Calculated properties

Crystal & Symmetry & Method & Remark & Result \\
\hline
monoclinic Pa2S6V & No. 14 & r2SCAN+rVV10 & - & calculated band gap 0.2 eV \\
R-3m RbYS2(0001) on I222 Ag2BaSnSe4(010) & - & r2SCAN+rVV10 & - & work of separation 0.212 J/m²; shortest distance across 3.52 Å; interface dipole -2.03 eV \\
α-W(110)/Sr2PdO3(001) interface, lattice match 2 & - & r2SCAN+rVV10 & - & shortest distance across 1.86 Å; interface dipole 2.20 eV \\
Ge(111) contacted by AlB2-type YSi2(11-20) & - & r2SCAN+rVV10 with HSE06 band edges & this method failed a lab check: a barrier's change between two metals on one substrate & electron barrier 0.776 eV; hole barrier -0.105 eV \\